{"formula": "rhombohedral Fe7 Hf4 Nb2", "sg": "R-3m, #166", "xc": "r2SCAN", "maximum local magnetic moment [μ_B]": 2.55, "magnetization [T]": 0.72, "absolute spin polarisation at the Fermi level [%]": 4, "energy of the lowest non-ferromagnetic order relative to the ferromagnetic state [meV per magnetic atom]": 12}